Calculated properties

| crystal | symmetry | case | method | remark | bulk resistivity at room temperature [μΩ·cm] | observed |
|---|---|---|---|---|---|---|
| SrAu4In | F-43m | - | DFT-PBEsol | - | 62.0 | - |
| PtSbSe | Pmn21 | - | DFT-PBEsol | - | 32.1 | - |
| PtAgMo | I4mm | in the unit cell of MoRhPt | DFT-r2SCAN | - | 14.4 | - |
| W$_{4}$TiSc | F$\bar{4}$3m | - | DFT-PBEsol | - | 16.4 | - |
| MgYPdAu | F-43m | - | DFT-r2SCAN | doubtful: two programs disagree under PBEsol | 22.1 | - |
| BaZnInGa2 | Imm2 | - | DFT-r2SCAN | - | 21.7 | - |
| AlTi$_{2}$N | R$\bar{3}$m | - | DFT-PBEsol | - | 21.3 | AlTi2N (P63/mmc): resistivity 34.3 μΩ cm (300 K, residual resistivity ratio 2.8) |
| NiIr | P4/mmm | - | DFT-PBEsol | - | 7.7 | - |
| Pd2Cu3In | P-62m | on the lattice of Au2Cu3In | DFT-PBEsol | - | 8.8 | - |
| RhRuBa$_{2}$Ge$_{2}$ | P$\bar{4}$m2 | - | DFT-PBEsol | doubtful | 66.1 | - |
| Mo$_{3}$Ta$_{3}$Sb$_{2}$ | R32 | in the unit cell of V$_{3}$Mo$_{3}$Sb$_{2}$ | DFT-PBEsol | - | 17.7 | - |
| Cu$_{2}$AgAl | P4mm | - | DFT-PBEsol | - | 5.7 | - |